First-principles data

SiH2Cl2 adsorbed on hydroxylated anatase TiO2(001), with 4.7 terminal OH per nm², coverage 0.78 per nm², intact; RPA+rSE@PBEsol//r²SCAN+rVV10 (remark: not checked against measurements; probably bound too strongly, as single excitations are large; partly dissociated, with a bond stretched by over 18%; the real surface's reconstruction is left out); adsorption energy (negative if bound) -1.17 eV
N<sub>2</sub>H<sub>4</sub> adsorbate on Si(111) with a complete Si–H termination layer, molecular adsorption, coverage 0.87 nm⁻²; HSE06-D3//r²SCAN+rVV10 (remark: not checked against measurements); adsorption energy (negative if bound) -0.24 eV
GeH<sub>4</sub> on fluorinated m-HfO<sub>2</sub>(-111), surface F density 18.3 × 10¹⁴ cm⁻², molecular adsorption, coverage 0.76 nm⁻²; rev-vdW-DF2//r²SCAN+rVV10 (remark: not checked against measurements; the surface is metastable, as it has a lower form); adsorption energy (negative if bound) -0.22 eV
Mo(CO)6 adsorbed on bare C54-TiSi2(001), coverage 0.64 per nm², intact; r²SCAN+rVV10 (remark: not checked against measurements; the thin slab distorts; the surface is metastable, as it has a lower form; at best metastable, as a reacted form is lower in r2SCAN+rVV10); adsorption energy (negative if bound) -3.37 eV
adsorbed SnCl<sub>2</sub> on hydroxylated alpha-Al<sub>2</sub>O<sub>3</sub>(0001), 15.3 bridging OH/nm², molecular adsorption, coverage 0.73 nm⁻²; ωB97M-V//r²SCAN+rVV10 (remark: not checked against measurements); adsorption energy (negative if bound) -1.96 eV
atomic H adsorbed on α-cristobalite SiO2(101) with 4.9 OCH3 per nm², at an adsorbate coverage of 0.61 per square nanometre; RPBE-D3//r²SCAN+rVV10 (remark: not checked against measurements; at best metastable, as a reacted form is lower in r2SCAN+rVV10); adsorption energy (negative if bound) -0.05 eV; adsorption energy (against half a free H2 molecule) 2.24 eV
NH3 adsorbed on bare monoclinic ZrO2(001), coverage 0.93 per nm², intact; r²SCAN+rVV10 (remark: the surface is metastable, as it has a lower form); adsorption energy (negative if bound) -1.51 eV
adsorbed HF on β-Si<sub>3</sub>N<sub>4</sub>(0001) with surface densities of 6.0 nm⁻² NH<sub>2</sub> and 6.0 nm⁻² NH, molecular adsorption, coverage 0.67 nm⁻²; r²SCAN+rVV10 (remark: not checked against measurements); adsorption energy (negative if bound) -0.80 eV